Simulation summary

r²SCAN+rVV10 gives Ti3TaSi4 in Pmmm an electronic density of states near the Fermi level (within about 0.2 eV) of 0.543 states/eV per atom.